Within r²SCAN, Zr2SbAs (R3m) is found to have a quadrupole coupling size (As) of 19.8 MHz and a highest NQR line (As) of 9.91 MHz. CuAuSe$_{3}$S (No. 11) was studied in r²SCAN, where its quadrupole coupling size (S) equals 23.7 MHz and its highest NQR line (S) equals 12.1 MHz. Within r²SCAN, Sr$_{2}$CoIn$_{3}$ (No. 194) is found to have a quadrupole coupling size (Co) of 19.9 MHz, a highest NQR line (Co) of 4.26 MHz, a field gradient Vzz (In) of -8.41 ×10²¹ V/m², a field gradient's asymmetry (In) of 0.69, a quadrupole coupling size (In) of 157 MHz and a highest NQR line (In) of 25.1 MHz. C$_{13}$H$_{15}$NOS$_{2}$ (No. 4) was studied in r2SCAN+rVV10, where its quadrupole coupling size (N) equals 3.49 MHz and its highest NQR line (N) equals 2.75 MHz. Within r²SCAN, potassium hydrogen disulfate (No. 14) is found to have a quadrupole coupling size (H) of 0.152 MHz and a highest NQR line (H) of 0.121 MHz. VRh6Zn (P4/mmm) was studied in r²SCAN, where its quadrupole coupling size (Zn) equals 3.21 MHz and its highest NQR line (Zn) equals 0.964 MHz. Within r²SCAN, Zr4BiAsP2 (P-6m2) is found to have a quadrupole coupling size (As) of 13.0 MHz, a highest NQR line (As) of 6.52 MHz, a field gradient Vzz (P) of 0.56 ×10²¹ V/m² and a field gradient's asymmetry (P) of 0.00. C$_{5}$H$_{12}$ClNO (No. 14) was studied in r2SCAN+rVV10, where its quadrupole coupling size (N) equals 4.63 MHz, its highest NQR line (N) equals 3.68 MHz, its field gradient Vzz (Cl) equals 32.5 ×10²¹ V/m², its field gradient's asymmetry (Cl) equals 0.01, its quadrupole coupling size (Cl) equals 64.2 MHz and its highest NQR line (Cl) equals 32.1 MHz. Within r²SCAN, Sc$_{3}$PdAl$_{3}$Ge$_{2}$ (No. 189) is found to have a quadrupole coupling size (Pd) of 7.90 MHz, a highest NQR line (Pd) of 2.37 MHz, a field gradient Vzz (Al) of -1.63 ×10²¹ V/m², a field gradient's asymmetry (Al) of 0.35, a quadrupole coupling size (Al) of 5.78 MHz and a highest NQR line (Al) of 1.69 MHz. C15H15O2RuS (P-1) was studied in r2SCAN+rVV10, where its quadrupole coupling size (S) equals 26.8 MHz and its highest NQR line (S) equals 14.0 MHz. Sc$_{2}$Rh$_{5}$InGe$_{2}$ (No. 127) was studied in r²SCAN, where its quadrupole coupling size (In) equals 2.61 MHz, its highest NQR line (In) equals 0.435 MHz, its field gradient Vzz (Ge) equals -4.74 ×10²¹ V/m², its field gradient's asymmetry (Ge) equals 0.11, its quadrupole coupling size (Ge) equals 22.4 MHz and its highest NQR line (Ge) equals 3.74 MHz. Zr2Co5AlB2 (P4/mbm) was studied in r²SCAN, where its quadrupole coupling size (Al) equals 3.69 MHz, its highest NQR line (Al) equals 1.11 MHz, its field gradient Vzz (B) equals -0.16 ×10²¹ V/m², its field gradient's asymmetry (B) equals 0.99, its quadrupole coupling size (B) equals 0.158 MHz and its highest NQR line (B) equals 0.091 MHz. CsRbTc2O8 (R-3m) was studied in r²SCAN, where its quadrupole coupling size (Rb) equals 24.8 MHz, its highest NQR line (Rb) equals 12.4 MHz, its field gradient Vzz (Tc) equals -0.38 ×10²¹ V/m², its field gradient's asymmetry (Tc) equals 0.00, its quadrupole coupling size (Tc) equals 1.20 MHz and its highest NQR line (Tc) equals 0.199 MHz. Ba4SrIn2 (R-3m) was studied in r²SCAN, where its quadrupole coupling size (In) equals 26.0 MHz and its highest NQR line (In) equals 4.33 MHz. YPS (No. 62) was studied in r²SCAN, where its quadrupole coupling size (S) equals 3.14 MHz and its highest NQR line (S) equals 1.57 MHz. MgIr$_{2}$B$_{2}$ (No. 139) was studied in r²SCAN, where its quadrupole coupling size (B) equals 0.727 MHz and its highest NQR line (B) equals 0.364 MHz.